Calculated properties

| Compound | Symmetry | System | Theory | Remark | Result |
|---|---|---|---|---|---|
| quartz (silicon(IV) oxide) | P3$_{2}$21 | Fe dopant on a Si site, charge +1, spin 3/2, about C2 symmetry, nucleus: O with 1 Fe at 1.69 Å and 1 Si at 1.69 Å, 1.69 Å from the atom with the most spin, mean of 2 alike | r²SCAN on HSE06 geometries | - | ¹⁷O quadrupole coupling constant -7.15 MHz; Voronoi spin population of the atom 0.114 electrons |
| tantalum(IV) carbide | Fm$\bar{3}$m | vacancy-mediated Mn diffusion, C-site substitutional–vacancy pair, vacancy also on the C site | PBEsol on r²SCAN geometries | the same calculation in r2SCAN missed its lab check | E$_{a}$ for diffusion at constant c$_{v}$ 2.00 eV |
| isolated slab of 3 cation layers cleaved from bulk brookite TiO$_{2}$ parallel to (001) | - | pristine surface, indexed using lattice parameters 9.2, 5.4 and 5.1 Å | r²SCAN+rVV10 | not checked against measurements; it may have no barrier to the lower form; only metastable | average bond length of 2-fold coordinated surface O 1.85 Å; mean Bader charge q$_{B}$ of μ_2-O at the surface -1.10 e; average bond length of 3-fold coordinated surface O 1.98 Å; mean Bader charge q$_{B}$ of μ_3-O at the surface -1.18 e |
| nitrogen substituting for oxygen in amorphous indium gallium oxide with In:Ga = 2:1 | - | O site with d(O–Ga) = 1.81 Å and d(O–In) = 2.14, 2.28 Å in the defect-free cell | HSE06 hybrid DFT | a learned potential made the glass; not checked against measurements, and a related check on crystals missed; a single hole may be bound too weakly; one site in one model | (0/+) CTL below the CBM 0.97 eV; (-/0) CTL below the CBM 0.32 eV; (0/+) CTL above the VBM 1.66 eV; (-/0) CTL above the VBM 2.32 eV |
| clean C54-type TiSi$_{2}$(001) in comparison with amorphous SiO$_{2}$ at a surface OH concentration of 4.1 per nm² | - | initial uptake of tetraisopropoxohafnium with no inhibitor, partial pressure of the precursor: 10 Pa | transition-state theory on optB88-vdW//r²SCAN+rVV10 (no better than guessing on published processes) | r2SCAN+rVV10 missed its lab check on sticking probabilities; first steps on ideal surfaces, not a film's selectivity; one patch of a glass that a learned potential made; the slab has a lower form; this approach missed its lab check on selectivity; uptake on TiSi2(001) may be too high | log₁₀ of the uptake-rate ratio of TiSi$_{2}$(001) to SiO$_{2}$ at 150 °C 0.0; log₁₀ of the uptake-rate ratio of TiSi$_{2}$(001) to SiO$_{2}$ at 250 °C 0.0; log₁₀ of the uptake-rate ratio of TiSi$_{2}$(001) to SiO$_{2}$ at 350 °C 0.0 |
| non-crystalline CaMgSi$_{2}$O$_{6}$ | - | reaction Ca-O + H2O → Ca-OH + H-O of one molecule with one Ca-O bond, at one 2.36 Å bond picked as typical, with the attacked Ca bonded to 6 O, and the leaving O to 1 Si, 1 Mg and 1 Ca at angles of 104° and 129° to the bond | rev-vdW-DF2 on r²SCAN+rVV10 geometries | barely checked against measurements; a learned potential made the glass; other bonds change too; probably about 0.2 eV too low, to judge by coupled cluster on molecules; the search is unsure in glasses with a metal; the attacked bond doesn't fully break | E(TS) − E(free molecule) − E(empty glass) 1.06 eV; activation energy E$_{a}$ from the lowest-energy pre-reaction state at the bond 1.91 eV |
| amorphous Al$_{2}$O$_{3}$ with an orthorhombic Hf$_{0.5}$Zr$_{0.5}$O$_{2}$(100) overlayer | - | Zr atom (bonded to 7 O at 1.99 to 2.53 Å; 1.1 Å into the orthorhombic Hf0.5Zr0.5O2 from the interface) in a stack | PBEsol ΔSCF on HSE06 geometries | atoms' shifts narrowly missed their lab check; one small model of the interface; the alloy is an ordered stand-in | ΔBE(Zr 3d) vs. the o-Hf$_{0.5}$Zr$_{0.5}$O$_{2}$ interior mean -0.06 eV; initial-state part of the Zr 3d shift (relative to the mean line inside the orthorhombic Hf0.5Zr0.5O2) -0.14 eV; final-state (screening) part of the Zr 3d shift (relative to the mean line inside the orthorhombic Hf0.5Zr0.5O2) 0.08 eV |
| titanium monoaluminide | P4/mmm | C trapped at a vacancy of Ti, C surrounded by 2 Al and 3 Ti, including the cost of creating the vacancy, relative to C in diamond and pure elemental Ti | r²SCAN+rVV10 on rescaled r²SCAN geometries | not checked against measurements; run without spin, though r2SCAN would give the crystal moments; a site further from the vacancy may bind it more | heat of solution without zero-point correction 1.76 eV |
| dipolar dissociation (DD) of an isolated CF$_{3}$CH$_{2}$CHF$_{2}$ molecule by electron impact to give CF$_{3}$⁻ and isomerized CHF$_{2}$CH$_{2}$⁺ | - | parent molecule: 1,1,1,3,3-pentafluoropropane | CCSD(T)//ωB97X-D3(BJ) | not checked against measurements | thermochemical onset at 0 K 10.13 eV |
| adsorbate-free 2×1-reconstructed Si(001) surface in a 4-dimer simulation cell | - | reaction BH3(g) → BH2* + H* (dissociative adsorption) at the two atoms of one dimer (bare Si and bare Si), periodic surface cell, 1.18 nm² | HSE06-D3(BJ)//r²SCAN+rVV10 | not checked against measurements | adsorption energy before reaction (negative if bound) -2.14 eV; reaction energy with the separated reactants as the zero of energy, to the product -2.08 eV |
| hydrogenated amorphous silicon (a-Si:H) containing 10% hydrogen (H$_{12}$Si$_{108}$ supercell) | - | one CO molecule, most favorable site in one cell, center to nearest glass atom 2.88 Å before insertion, shortest contact after insertion 2.62 Å for C–Si | r²SCAN on r²SCAN+rVV10 geometries | not checked against measurements; a learned potential made the glass; for the intact gas, which may also react with the glass | ΔE$_{sol}$ (free gas → dissolved state, negative if exothermic) 0.50 eV |
| As–Pb pair (neutral atoms, isolated) | - | lowest state identified, spin-unrestricted SCF | scalar-relativistic PBE0 | unlike r2SCAN's | excess of α over β electrons at an interatomic distance of 0.4 Å 3; excess of α over β electrons at an interatomic distance of 0.6 Å 1 |
| the Σ75 (7-51)[11-2] symmetric tilt grain boundary in CsCl-type IrAl | - | - | r2SCAN meta-GGA | - | nearest-neighbour Al–Al spacing (minimum) 2.72 Å; minimum Al-Ir internuclear distance 2.36 Å; nearest-neighbour Ir–Ir spacing (minimum) 2.50 Å |
| amorphous indium zinc oxide with an atomic In:Zn ratio of 1:3 | - | Zn atom (bonded to 4 O; 3.98 Å from the defect) at interstitial H (charge -1; as H on metal; nearest metals Zn at 1.6 Å, Zn at 1.8 Å, Zn at 1.8 Å, Zn at 2.5 Å and Zn at 3.3 Å) | LAK on r²SCAN geometries | such values missed their lab check; a learned potential made the glass; usually not the lowest form at this charge | ⁶⁷Zn NQCC (C_Q) 24.0 MHz |
| hydroxylated monoclinic ZrO2(-111), with 4.5 bridging OH per nm² | - | O atom (bonded to H and C, and to Zr of the surface; donating an H bond to O) of intact adsorbed MeOH, coverage 0.75 per nm² | PBEsol ΔSCF on r²SCAN+rVV10 geometries | not checked against measurements; a bond of the surface opens | O 1s core-level shift relative to O bonded to H and C in gas-phase methanol -1.79 eV |
| adsorbed cyclo-C(CHC)CH(O)CHCCCH on the (10$\bar{1}$1) surface of ruthenium | - | - | RPBE//rev-vdW-DF2 | the same calculation in rev-vdW-DF2 missed its lab check | reaction energy to form it from the gases CH$_{4}$, H$_{2}$O and H$_{2}$ 10.82 eV |